Computed values

Au₂CoRh (C2/m) (in the RhCoPt₂ lattice) was studied in PBEsol, where its average distance from each atom to its closest neighbor equals 2.652 angstrom and its average distance from the Au site to its 12 nearest neighbors equals 2.689 angstrom.

MoN₃TiV (P3m1) (at a pressure of 2 GPa) was studied in PBE, where its average DOS within approximately ±0.2 eV of the Fermi level equals 0.502 states/eV per atom.